Computed values

single He atom inserted into amorphous TiN, mean over sampled cells, zero-point vibrations neglected
functional: r2SCAN
remark: not checked against measurements; for H in metallic glasses such barriers are mostly above the measured ones; a learned potential made the glass
activation energy of permeation (per atom, from He gas): 3.05 eV
activation energy of diffusion: 2.16 eV

amorphous WO3, reaction W-O + NH3 → W-NH2 + H-O of one molecule with one W-O bond, at one 1.83 Å bond picked for a low product, with the attacked W bonded to 6 O, and the leaving O to 2 W at an angle of 112° to the bond
functional: r2SCAN on r2SCAN+rVV10 geometries
remark: barely checked against measurements; a learned potential made the glass; other bonds change too; its cells are open ones, with large voids; probably about 0.2 eV too low, to judge by coupled cluster on molecules; the search is unsure in glasses with a metal; the attacked bond doesn't fully break
transition-state energy (relative to the free gas and the empty glass): 0.19 eV
activation barrier (from the molecule's lowest state beside the bond): 1.40 eV

amorphous In-Ga-Zn oxide (In:Ga:Zn = 1:4:1), Ga atom (neighbours O at 1.85, 1.86, 1.92 and 2.00 Å; nearest metal In at 3.15 Å; 2.06 Å from the defect) at an O vacancy (charge +1; the missing O was bonded to 3 Ga; nearest metals Ga at 1.8 Å, Ga at 2.1 Å, Ga at 3.0 Å, Zn at 3.1 Å and Ga at 3.5 Å)
functional: HSE06 on r2SCAN geometries
remark: not checked against measurements; a learned potential made the glass; this method's Ga and In couplings were 30 to 70% too small in two measured radicals; the isotropic part lacks core polarization; this form is never the stable one in HSE06
isotropic ⁶⁹Ga hyperfine coupling: 215 MHz
principal ⁶⁹Ga hyperfine value (smallest in size): 203 MHz
principal ⁶⁹Ga hyperfine value (middle in size): 206 MHz
principal ⁶⁹Ga hyperfine value (largest in size): 236 MHz

N vacancy near the SiO₂/polar-Al₀.₂₅Ga₀.₇₅N interfaces, Al₀.₂₅Ga₀.₇₅N side of interface 2, the N-face (0001̄) of Al₀.₂₅Ga₀.₇₅N facing SiO₂, 5.8 Å in, 2 Al and 2 Ga neighbours
functional: HISS
remark: one site in one model; includes a wider rearrangement of the stack; the same calculation in HSE06 missed its lab check
transition level above valence band of Al0.25Ga0.75N (+1/0): 3.85 eV
transition level above valence band of Al0.25Ga0.75N (0/-1): 3.97 eV

amorphous In-Ga-Zn oxide (In:Ga:Zn = 1:2:1), O atom (neighbours Ga at 1.83 Å (which has 4 O), Zn at 1.92 Å (4 O), Ga at 1.97 Å (4 O), Zn at 2.37 Å (5 O); 2.63 Å from the defect) at interstitial H (charge -1; as H on metal; nearest metals Ga at 1.6 Å, Ga at 2.7 Å, Ga at 2.9 Å, Zn at 3.2 Å and Zn at 3.4 Å)
functional: LAK ΔSCF on r2SCAN geometries
remark: not checked against measurements; a learned potential made the glass; usually not the lowest form at this charge; without the cell's charged background, about 0.2 eV higher per unit of positive charge
core-level O 1s binding-energy shift (relative to its element's mean in the defect-free film): 0.22 eV

reaction IrCl(CO)3* → IrCl(CO)2* + CO* on Si-terminated IrSi(011) (axes b < a < c) precovered with 3.8 N(CH3)2 per nm², 1.57 nm² surface supercell
functional: harmonic transition-state theory on optB88-vdW//rev-vdW-DF2
remark: the same calculation in rev-vdW-DF2 missed its lab check on clean surfaces' barriers; it may split as it lands; the saddle has no imaginary mode on a rigid slab; may be too fast, as any rise to the separated fragments isn't counted
log10 of the forward rate constant in s⁻¹ (200 °C): 12.4
log10 of the forward rate constant in s⁻¹ (300 °C): 12.4
log10 of the forward rate constant in s⁻¹ (400 °C): 12.4

Si(100)-(2×1)-H phase with all dimers doubly occupied as H–Si–Si–H, band of the rock of CH3 bonded to Si (mixed with the antisymmetric Si-C stretch of CH3 bonded to Si; the 3rd highest in wavenumber of 3 such; 2 modes per cell) at the reacting site after the step Si-H* + SiMe3Cl → Si-SiMe3* + HCl, 1.2 nm² supercell
functional: r2SCAN+rVV10
remark: the product may have lower forms
share of the named motion in the band: 73 %

initially bare monoclinic HfO2(-111), after adsorbing 5.3 HCl per nm², 1.31 nm² cell
functional: HSE06//r2SCAN+rVV10
remark: a rebuilt layer, which a real surface needn't reach
shift of the vacuum level from the unmodified surface (against the potential deep in the slab): 0.87 eV

(0001) face of beta-Si₃N₄ covered with 6.0 OH and 6.0 NH per nm², ordered monolayer of the silanetriol C12H25F3O3Si (O-H* + R-Si(OH)3 → O-Si(OH)2R* + H2O, R = 12,12,12-trifluorododecyl), molecular coverage 2 nm⁻², 1 per periodic cell
functional: r2SCAN+rVV10 on rev-vdW-DF2 geometries
remark: this kind of calculation missed its lab check; such changes were mostly too negative; the silanes aren't cross-linked
change in work function on coating (the step in the vacuum level, with no band bending): -0.27 eV

aqueous cleavage of the Si-H bond of Si(CH3)3-H (a cluster model of hydrogen-rich SiC or SiCO) by HF, microsolvated by 3 additional H2O, c(etchant) = 1 mol/L, direct path without an adduct
functional: DLPNO-CCSD(T)/CBS//B3LYP-D4 plus ωB97M-V/SMD solvation
remark: this method missed its lab check
Gibbs energy of the reactant complex relative to the separated reactants (25 °C): 27.7 kJ/mol
Gibbs energy of the transition state relative to the separated reactants (Si-F forms, Si-H breaks and 4 H transfers, 25 °C): 141.8 kJ/mol
Gibbs energy of the product complex relative to the separated reactants (25 °C): -78.8 kJ/mol

silicon carbide (P6₃mc), O_i at the 90° C-core Shockley partial in the basal plane, 4H polytype, Burgers vector 1/3⟨1-100⟩, line along ⟨11-20⟩, glide plane (0001), core structure: glide set, with the single-period reconstruction, one defect per 12.3 Å of line
functional: r2SCAN
remark: not checked against measurements
transition level above the bulk valence band (+2/+1, at the core): 1.13 eV
transition level above the bulk valence band (+1/0, at the core): 1.72 eV
transition level above the bulk valence band (0/-2, in the bulk): 2.03 eV

m-zirconia, nitrogen-scandium pair (N_O–Sc_Zr), charge -1, spin 1/2, on the O site with 4 Zr at a mean 2.21 Å, about C1 symmetry, nucleus: O with 3 Zr at 2.15 to 2.28 Å and 1 Sc at 2.20 Å, 2.69 Å from the atom with the most spin
functional: PBEsol on HSE06 geometries
remark: this charge is never the stable one
isotropic ¹⁷O hyperfine coupling a: -11.5 MHz
axial ¹⁷O hyperfine coupling b (A∥ = a + 2b): -7.79 MHz
quadrupole coupling eQVzz/h of ¹⁷O: -1.16 MHz
net spin on the atom (in its Voronoi cell): 0.048 electrons